formula & space group & system & functional & result \\
\hline
Ga6NP5 & P3m1 & +1% biaxial strain in the (0001) plane & r²SCAN & strain energy 2.388 meV/atom; average in-plane stress (tensile positive) 2.149 GPa \\
rhombohedral Bi2Se3 & R-3m & +0.5% uniaxial strain along [11-20] & rev-vdW-DF2 & strain energy 0.126 meV/atom; uniaxial stress (tension positive) 0.290 GPa \\
Yb$_2$AgAuIn$_4$ & Amm2, #38 & [010] axis strained uniaxially by -3% & r²SCAN & strain energy 4.002 meV/atom; uniaxial stress (tension positive) -1.680 GPa \\
Ca$_6$SnSiO$_2$ & P4/mmm, #123 & (110) in-plane biaxial strain of -1.2% & r²SCAN & strain energy 3.243 meV/atom; average in-plane stress (tensile positive) -1.871 GPa \\